crystal, case, functional, remark, average interatomic distance in the bonds that stretch [Å]
H/Si(110) (H-capped everywhere but the reacting site), "band of the Si-H stretch of SiH2 bonded to two Si (2 modes per cell) at the reacting site before the step Si2H5* → SiH* + SiH4(g) (at two bonded surface atoms (Si-Si2H5 and Si-H)), 1.3 nm² cell", rev-vdW-DF2, -, 1.499
(101)-oriented alpha-cristobalite SiO2 with 4.9 Q3 Si-OH surface sites per nm², "band of the O-H stretch of OH bonded to Si (one mode per cell) at the reacting site after the step O-SiH2I* + H2O → O-SiH2(OH)* + HI (earlier: SiH2I2 binds at O-H and loses I as HI), 1.6 nm² cell", rev-vdW-DF2, the product may have lower forms, 0.976